## baddeleyite-type hafnium(IV) oxide, Cu_i-Ca_Hf associate, charge 0, spin 1/2, about C1 symmetry, nucleus: Hf with 7 O at 2.05 to 2.22 Å and 1 Cu at 2.58 Å, 2.58 Å from the atom with the most spin
r2SCAN on HSE06 geometries results
remark: hardly checked against measurements for such a metal; the isotropic part lacks core polarization
A_iso(¹⁷⁷Hf): -5.75 MHz
¹⁷⁷Hf anisotropic hyperfine parameter b (A∥ = a + 2b): -0.32 MHz